First-principles data

- InAl2As2Sb in Pm: DFT-HSE06 minimum optical phonon frequency ω$_{min}$ at the Γ point (imaginary modes negative) 34.45 cm^-1